Task: estimate the r²SCAN on PBEsol geometries result for Zn on W's site at the 1/2⟨111⟩ edge dislocation in W [Im-3m] (Burgers vector 1/2⟨111⟩, line along ⟨112⟩, glide plane (110), one defect per 7.7 Å of line) (remark: this method missed its lab check).
Answer: dislocation binding energy Eb (Eb > 0 means attraction) 1.22 eV

Task: estimate the DFT-r2SCAN result for a nearest-neighbor P_Si–O_C pair in 4H-SiC (4H polytype, charge +1, on the Si site with 4 C at 1.88 to 1.89 Å and the C site with 4 Si at 1.88 to 1.90 Å, atom: O with 3 Si at 1.78 to 1.82 Å, part of the defect).
Answer: ground-state Bader charge of O -1.70 e

Task: estimate the scalar-relativistic ωB97M-V result for a pair of neutral As atoms in vacuum (lowest electronic state found, head-on collision, by centre-of-mass energy) (remark: not checked against measurements).
Answer: minimum interatomic separation R_min in a collision at 1 eV 1.665 Å, minimum interatomic separation R_min in a collision at 3 eV 1.609 Å, minimum interatomic separation R_min in a collision at 10 eV 1.479 Å, minimum interatomic separation R_min in a collision at 30 eV 1.290 Å, minimum interatomic separation R_min in a collision at 100 eV 1.032 Å and minimum interatomic separation R_min in a collision at 300 eV 0.809 Å

Task: estimate the rev-vdW-DF2 result for CH3CH(CH3)NH2(ads) on Rh(111).
Answer: adsorption-induced change in zero-point energy 0.05 eV, Bader charge on the adsorbate (net) 0.18 e, work function change upon adsorption at one adsorbate per 1.01 nm² -1.21 eV and wavenumber of the stiffest harmonic adsorbate mode 3366 cm^-1

Task: estimate the DFT-PBEsol result for F on As's site in zinc-blende InAs [F-43m] (neutral, F relaxed off the site, like an interstitial beside a vacancy) (remark: the host's gap nearly or wholly closes in this functional; rough, as an atom is too loosely held to be harmonic).
Answer: on-site spring constant k_min of fluorine in the most compliant direction 0.7 eV/Å², middle eigenvalue of the on-site force-constant matrix of F 1.6 eV/Å² and on-site spring constant k_max of fluorine in the direction of greatest stiffness 6.8 eV/Å²

Q: What does r²SCAN+rVV10 give for the band of the symmetric N-H stretch of weakly hydrogen-bonded NH2 bonded to Al (3 modes per cell) at the reacting site after the step N-H* + HfCl4 → N-HfCl3* + HCl on AlN(10-10), with one NH2 on each top Al and one H on each top N (0.9 nm² cell) (remark: noisy force constants; the product may have lower forms)?
A: The intensity-weighted band centre (harmonic) is 3472 cm^-1 and the harmonic frequency with H replaced by D is 2515 cm^-1.

Q: What does harmonic transition-state theory on rev-vdW-DF2 give for the reaction cyclo[C(CH2CH3)(SiI2)CHCHCHCH]* → cyclo[C(CH2CH3)(SiI)CHCHCHCH]* + I* on Ni/Si-terminated NiSi(111) (remark: this method missed its lab check on barriers)?
A: The log₁₀ of the forward rate constant kf (s⁻¹) at 200 °C is 12.0, the log₁₀ of the forward rate constant kf (s⁻¹) at 300 °C is 12.4, the log₁₀ of the forward rate constant kf (s⁻¹) at 400 °C is 12.6 and the log₁₀(k_−1/s⁻¹), reverse step, per site with θ = 1 for each reacting adsorbate, T = 300 °C is 7.7.

Q: What does RPBE//rev-vdW-DF2 give for the reaction Ru(CH2CHCH2)2(cod)* → Ru(CH2CHCH2)(cod)* + CH2CHCH2* on Ru(0001) (cod: 1,5-cyclooctadiene) (remark: it probably has a faster way to split; only an estimate, as no saddle converged)?
A: The energy of the activated complex relative to the reactant in the gas phase is 0.92 eV.

Q: What does r²SCAN on HSE06 geometries give for a nearest-neighbor V_Si–P_Si pair in quartz (SiO2) [P3_221] (charge 0, spin 1/2, about C1 symmetry, nucleus: Si with 4 O at 1.60 to 1.61 Å, 4.16 Å from the atom with the most spin)?
A: The Voronoi atomic spin population ρ is 0.000 electrons.

Q: What does PBE0-D3(BJ)//ωB97X-D3(BJ) (ωB97X-V for some structures) give for the Ru(C6H6)···SiH2Cl2 precursor complex on the gas-phase oxidative-addition pathway to Ru(SiH2Cl)(C6H6)Cl (triplet) (remark: not checked against measurements)?
A: The enthalpy change from the free reactants at 298 K is -10.0 kJ mol⁻¹.

Task: estimate the RPBE result for the rock-salt TaC(001) / bcc W(110) junction (listed from the bottom up, matched at 5:7 surface cells, strained by up to 0.3%, each crystal's close-packed rows turned from the last one's by 9°) (remark: the same calculation in r2SCAN missed its lab check; an idealized interface).
Answer: W_adh for TaC (bottom)/W (top) 2.90 J m-2

Task: estimate the LAK on r²SCAN geometries result for an O atom (bonded to 2 Ga and 1 Zn; 1.91 Å from the defect) at an O vacancy (charge +2; the missing O was bonded to 1 In, 1 Ga and 2 Zn; nearest metals In at 2.4 Å, Zn at 2.4 Å, Ga at 2.6 Å, Zn at 3.0 Å and Zn at 3.2 Å) in melt-quenched amorphous InGaZnO4 (quench rate 270 K/ps) (remark: such values missed their lab check; a learned potential made the glass).
Answer: ¹⁷O NMR quadrupolar coupling parameter C_Q 3.83 MHz

Q: What does PBE0-D3(BJ) give for gaseous Mo(NtBu)2(NH2)2?
A: The shortest Mo-N bond length (center to ligand) is 1.732 Å, the maximum Mo-N distance between the central atom and its ligands is 1.961 Å, the IAO atomic charge at the Mo center is 1.45 e and the QTAIM charge on the central Mo is 2.35 e.

Q: What does ωB97M-V//ωB97X-D3(BJ) give for the gas-phase dissociative ionization e⁻ + GeH3(iBu) → GeH2(iBu)⁺ + H + 2 e⁻ (remark: not checked against measurements)?
A: The thermochemical reaction threshold ΔE(0 K) is 10.38 eV.

Task: estimate the r²SCAN+rVV10//rev-vdW-DF2 result for the reaction Mo((CH3)3CNH)((CH3)3CN)(NH3)* → Mo((CH3)3CNH2)((CH3)3CN)(NH2)* on Mo/N-terminated β-Mo2N(001) (remark: this method puts whole depositions too far uphill; the program warned about an electronic state).
Answer: ΔrE for separately adsorbed species -0.03 eV

Task: estimate the harmonic transition-state theory on RPBE//rev-vdW-DF2 result for the reaction TiH(N(CH3)2)2Cl* + H* → Ti(N(CH3)2)2Cl* + H2* on Al-terminated Al3Ti(110) (remark: the saddle is only one stage's, and another may be higher; DFT didn't follow the whole path).
Answer: log10 of the forward rate constant in s⁻¹ at 200 °C, per site at unit coverages 5.1, log10 of the forward rate constant in s⁻¹ at 300 °C, per site at unit coverages 6.5, log10 of the forward rate constant in s⁻¹ at 400 °C, per site at unit coverages 7.4 and log₁₀(k_−1/s⁻¹), reverse step, per site with θ = 1 for each reacting adsorbate, T = 300 °C 3.1